r2SCAN on r2SCAN+rVV10 geometries predicts that a C atom (bonded to 2 H, and to 2 Ir of the surface) of intact adsorbed CH2 on uncovered (111) face of iridium (coverage 0.98 per nm²) (remark: at best metastable, as a reacted form is lower) has a net Bader charge of the carbon atom in the ground state of -0.30 e, a final-state Bader charge of C, including the core-hole charge of -1.04 e and a screening electrons gained by the adsorbate with the core hole (Bader count, which overstates charge transfer) of 1.01. r2SCAN on r2SCAN+rVV10 geometries gives a C atom (in a molecule with no bond to the surface; bonded to 3 H and S) of intact adsorbed MeSO3H on dimerized Si(100) (2×1) fully covered by OH/H pairs, one per dimer, with the OH groups in line along one side of the row (coverage 0.85 per nm²) (remark: the surface is metastable, as it has a lower form; at best metastable, as a reacted form is lower) a net Bader charge of the carbon atom in the ground state of -0.19 e, a final-state Bader charge of C, including the core-hole charge of -1.21 e and a screening electrons gained by the adsorbate with the core hole (Bader count, which overstates charge transfer) of 0.08. r2SCAN on r2SCAN+rVV10 geometries gives a C atom (bonded to 2 H, N and C; one of 4 alike) of intact adsorbed SiH2(NEt2)2 on dried a-SiO₂ with strained, exposed Si atoms and 1.4 free OH groups per nm² (coverage 0.69 per nm²) (remark: one small patch, and a learned potential made the glass; the surface is metastable, as it has a lower form; at best metastable, as a reacted form is lower) a net Bader charge of the carbon atom in the ground state of 0.40 e, a final-state Bader charge of C, including the core-hole charge of -0.75 e, a screening electrons gained by the adsorbate with the core hole (Bader count, which overstates charge transfer) of 0.07 and a spread of the C 1s initial-state shifts across like atoms (highest minus lowest) of 0.42 eV. r2SCAN gives a cobalt interstitial (Coᵢ) in 4H-silicon carbide (4H polytype, charge -1, atom: C with 4 Si at 1.81 to 1.95 Å and 1 Co at 2.02 Å, 2.0 Å from the defect) a net Bader charge on C in the ground state of -2.67 e and a C Bader charge variation ΔQ with respect to the perfect lattice of 0.06 e.